At the transition-state theory on r2SCAN+rVV10 (no better than guessing on published processes) level, the initial uptake of bis(acetylacetonato)dicarbonylruthenium with no inhibitor on H-terminated Si(100)-(2×1) (one H per dimer atom) vs. a-SiO₂ (4.1 OH/nm²) (partial pressure of the precursor: 10 Pa) (remark: this method missed its lab check on sticking probabilities; first steps on ideal surfaces, not a film's selectivity; one patch of a glass that a learned potential made; the limits are for a further step that takes 1 s or no time; the slab has a lower form; this approach missed its lab check on selectivity; uptake on H-terminated Si may be too low; uptake on SiO2 is rough) shows a lower limit of log10 of the uptake rate on H-terminated Si over that on SiO2 (150 °C) of -12.1 and a upper limit of log10 of the uptake rate on H-terminated Si over that on SiO2 (150 °C) of -7.0.